1. substitutional S on Ni sites at the Σ3 (111)[11̄0] STGB in CsCl-structured NiAl, 1.76 solute atoms/nm²: DFT-r2SCAN nearest-neighbor S-Ni distance (shortest) 2.11 Å, nearest-neighbor S-Al distance (shortest) 2.46 Å, net Bader charge of the S solute atom -1.62 e, increase in normal expansion over the pure, solute-free grain boundary 0.10 Å
2. nickel monosilicide (NiSi) (Pnma), S interstitial migration, at rest S takes a site of Ni and pushes that atom out, at the highest saddle for diffusion along [010], S next to 4 Ni and 3 Si, host Si displaced off the lattice sites: DFT-r2SCAN shortest S-Ni interatomic distance 2.04 Å, shortest S-Si interatomic distance 2.13 Å, d(S–V_Si) with the vacancy at the nearest ideal Si site 1.24 Å, S jump distance 2.37 Å